Computed values

Q: What does r²SCAN ΔSCF on r²SCAN+rVV10 geometries give for a surface Hf atom (bonded to 6 O; 0.9 Å below the adsorbate-free surface's top heavy atom) beside reacted MeOH (split into CH3O (on Hf) and H (on O)) on clean monoclinic HfO$_2$(001) slab (adsorbed at a surface density of 0.95 × 10¹⁴ per cm²) (remark: its lab check passed, but had no case like this; the surface is metastable, as it has a lower form; other products may be lower; less sure for a transition metal in a compound)?
A: The ΔE$_B$(Hf 4f7/2) relative to the substrate line is 0.11 eV, the Hf 4f7/2 initial-state shift vs. the substrate line is -0.08 eV and the final-state term of ΔE$_B$(Hf 4f7/2) relative to the substrate peak is 0.19 eV.